Q: What does r2SCAN give for Ga₂₇As₂₅N₂ (P1)?
A: The vertical energy gap from the conduction band edge to the next band up is 1.24 eV, the minimum VB1–VB2 splitting over states near the VBM is 0.01 eV, the effective hole mass mh* along the direction of smallest mass is 0.18 m0, the effective hole mass mh* along the direction of largest mass is 0.88 m0, the energy separation between the VBM and the opposite-spin valence band edge is 0.00 eV and the VB1–VB2 splitting at the VBM is 0.07 eV.

Task: estimate the r2SCAN+rVV10 result for β-HfMo2O8 (C2/c).
Answer: vertical energy gap from the conduction band edge to the next band up 0.26 eV, minimum VB1–VB2 splitting over states near the VBM 0.00 eV, effective hole mass mh* along the direction of smallest mass 2.23 m0, effective hole mass mh* along the direction of largest mass 7.53 m0, energy separation between the VBM and the opposite-spin valence band edge 0.00 eV and VB1–VB2 splitting at the VBM 0.08 eV

Task: estimate the r2SCAN+rVV10 result for Li₂HgSnTe₄ (I-42m).
Answer: vertical energy gap from the conduction band edge to the next band up 1.71 eV, minimum VB1–VB2 splitting over states near the VBM 0.00 eV, effective hole mass mh* along the direction of smallest mass 0.55 m0, effective hole mass mh* along the direction of largest mass 0.72 m0, energy separation between the VBM and the opposite-spin valence band edge 0.00 eV and VB1–VB2 splitting at the VBM 0.00 eV

Q: What does r2SCAN+rVV10 give for Sn₃WO₆ (P6₃)?
A: The vertical energy gap from the conduction band edge to the next band up is 0.09 eV, the minimum VB1–VB2 splitting over states near the VBM is 0.02 eV, the effective hole mass mh* along the direction of smallest mass is 2.71 m0, the effective hole mass mh* along the direction of largest mass is 3.19 m0, the energy separation between the VBM and the opposite-spin valence band edge is 0.00 eV and the VB1–VB2 splitting at the VBM is 0.17 eV.

Task: estimate the r2SCAN+rVV10 result for SrY₂Se₄ (Pnma).
Answer: vertical energy gap from the conduction band edge to the next band up 0.52 eV, minimum VB1–VB2 splitting over states near the VBM 0.05 eV, effective hole mass mh* along the direction of smallest mass 0.35 m0, effective hole mass mh* along the direction of largest mass 2.09 m0, energy separation between the VBM and the opposite-spin valence band edge 0.00 eV and VB1–VB2 splitting at the VBM 0.25 eV

Task: estimate the r2SCAN+rVV10 result for Ag₂SnTe₂Se (Cmc2₁).
Answer: vertical energy gap from the conduction band edge to the next band up 0.81 eV, minimum VB1–VB2 splitting over states near the VBM 0.05 eV, effective hole mass mh* along the direction of smallest mass 0.94 m0, effective hole mass mh* along the direction of largest mass 1.72 m0, energy separation between the VBM and the opposite-spin valence band edge 0.00 eV and VB1–VB2 splitting at the VBM 0.30 eV

Q: What does r2SCAN+rVV10 give for BaCdGeSe₄ (Ama2)?
A: The vertical energy gap from the conduction band edge to the next band up is 0.93 eV, the minimum VB1–VB2 splitting over states near the VBM is 0.03 eV, the effective hole mass mh* along the direction of smallest mass is 0.63 m0, the effective hole mass mh* along the direction of largest mass is 1.26 m0, the energy separation between the VBM and the opposite-spin valence band edge is 0.00 eV and the VB1–VB2 splitting at the VBM is 0.13 eV.

Task: estimate the r2SCAN+rVV10 result for BaCdF₄ (I4₁/amd).
Answer: vertical energy gap from the conduction band edge to the next band up 3.05 eV, minimum VB1–VB2 splitting over states near the VBM 0.00 eV, effective hole mass mh* along the direction of smallest mass 3.43 m0, effective hole mass mh* along the direction of largest mass 11.41 m0, energy separation between the VBM and the opposite-spin valence band edge 0.00 eV and VB1–VB2 splitting at the VBM 0.16 eV

Q: What does r2SCAN+rVV10 give for In3GaO6 (R-3)?
A: The vertical energy gap from the conduction band edge to the next band up is 4.08 eV, the minimum VB1–VB2 splitting over states near the VBM is 0.00 eV, the effective hole mass mh* along the direction of smallest mass is 2.60 m0, the effective hole mass mh* along the direction of largest mass is 3.64 m0, the energy separation between the VBM and the opposite-spin valence band edge is 0.00 eV and the VB1–VB2 splitting at the VBM is 0.16 eV.

Task: estimate the r2SCAN result for cubic RbCaF₃.
Answer: vertical energy gap from the conduction band edge to the next band up 2.25 eV, minimum VB1–VB2 splitting over states near the VBM 0.00 eV, effective hole mass mh* along the direction of smallest mass 5.24 m0, effective hole mass mh* along the direction of largest mass 5.24 m0, energy separation between the VBM and the opposite-spin valence band edge 0.00 eV and VB1–VB2 splitting at the VBM 0.00 eV

Q: What does r2SCAN+rVV10 give for Zn₂TeS (P-4m2)?
A: The vertical energy gap from the conduction band edge to the next band up is 1.63 eV, the minimum VB1–VB2 splitting over states near the VBM is 0.00 eV, the effective hole mass mh* along the direction of smallest mass is 0.37 m0, the effective hole mass mh* along the direction of largest mass is 0.76 m0, the energy separation between the VBM and the opposite-spin valence band edge is 0.00 eV and the VB1–VB2 splitting at the VBM is 0.00 eV.

Q: What does r2SCAN+rVV10 give for Li₂TeCl₆ (P-31m)?
A: The vertical energy gap from the conduction band edge to the next band up is 0.00 eV, the minimum VB1–VB2 splitting over states near the VBM is 0.60 eV, the effective hole mass mh* along the direction of smallest mass is 0.94 m0, the effective hole mass mh* along the direction of largest mass is 1.96 m0, the energy separation between the VBM and the opposite-spin valence band edge is 0.00 eV and the VB1–VB2 splitting at the VBM is 0.69 eV.

Task: estimate the r2SCAN+rVV10 result for Te₂O₅ (P2₁).
Answer: vertical energy gap from the conduction band edge to the next band up 2.20 eV, minimum VB1–VB2 splitting over states near the VBM 0.18 eV, effective hole mass mh* along the direction of smallest mass 2.18 m0, effective hole mass mh* along the direction of largest mass 6.57 m0, energy separation between the VBM and the opposite-spin valence band edge 0.00 eV and VB1–VB2 splitting at the VBM 0.53 eV

Q: What does r2SCAN+rVV10 give for NaYMo2O8 (I-4)?
A: The vertical energy gap from the conduction band edge to the next band up is 0.50 eV, the minimum VB1–VB2 splitting over states near the VBM is 0.00 eV, the effective hole mass mh* along the direction of smallest mass is 2.41 m0, the effective hole mass mh* along the direction of largest mass is 12.98 m0, the energy separation between the VBM and the opposite-spin valence band edge is 0.00 eV and the VB1–VB2 splitting at the VBM is 0.00 eV.

Q: What does r2SCAN+rVV10 give for Ag₂GeTe₂S (Cmc2₁)?
A: The vertical energy gap from the conduction band edge to the next band up is 0.73 eV, the minimum VB1–VB2 splitting over states near the VBM is 0.16 eV, the effective hole mass mh* along the direction of smallest mass is 0.50 m0, the effective hole mass mh* along the direction of largest mass is 1.76 m0, the energy separation between the VBM and the opposite-spin valence band edge is 0.00 eV and the VB1–VB2 splitting at the VBM is 0.38 eV.

Task: estimate the r2SCAN result for Lu2O3 (Ia-3).
Answer: vertical energy gap from the conduction band edge to the next band up 0.99 eV, minimum VB1–VB2 splitting over states near the VBM 0.00 eV, effective hole mass mh* along the direction of smallest mass 3.72 m0, effective hole mass mh* along the direction of largest mass 3.72 m0, energy separation between the VBM and the opposite-spin valence band edge 0.00 eV and VB1–VB2 splitting at the VBM 0.00 eV